magnesium-doped Hf0.5Zr0.5O2, monoclinic P21/c polymorph, 9.38% cation-site substitution, 4.69% of O sites vacant as compensation, zero pressure, one Zr15Hf14Mg3O61 SQS | r2SCAN+rVV10 (remark: not checked against measurements) | mean optical permittivity 4.51